{"formula": "bixbyite In2O3", "sg": "Ia-3", "case": "Os on In's site, charge +2, spin 3/2, on the In site with 6 O at a mean 2.18 Å, about S6 symmetry", "xc": "r2SCAN on HSE06 geometries", "total indium spin population [electrons]": 0.10, "total oxygen spin population [electrons]": 0.89, "total osmium spin population [electrons]": 2.01}